Calculated properties

Crystal  Symmetry  System  Theory  Remark  Lowest optical phonon at the zone centre (negative if imaginary) [cm⁻¹]
zinc blende SZn  -  under biaxial strain of -3.6% in the (001) plane, other dimensions fixed  LDA  -  331.0
Se₂Th  Pnma  -  PBEsol  -  41.86
ordered Ga₀.₅Al₀.₅Sb  R3m  -1.5% uniaxial deformation along [0001]  PBEsol  -  41.72
ZrTiN  Pmn21  -  PET-OMAD-S (machine-learned potential)  -  118.6
O₄SbTa  Cmmm  -  PBEsol  -  -191.7
rock-salt ScN  Fm-3m  +1.12% shear strain between [110] and [001]  PW91  -  287.4
Al₃AsSb₂  P3m1  under biaxial strain of +3% in the (112̄0) plane, other dimensions fixed  PET-MAD-S 1.6+D3(BJ) (machine-learned potential)  -  51.52
LaSO  Cmce  +0.75% uniaxial strain along [100]  PBEsol  -  51.29
InZn₃  Pm3̄m  -  PBEsol  -  52.30
MnS  P6₃/mmc  -  LDA  not the ground state  167.8
TaSbO5  Cmcm  -  PBE  -  48.82
PTa  P6̄m2  -  PET-MAD-S 1.6 (machine-learned potential)  -  345.4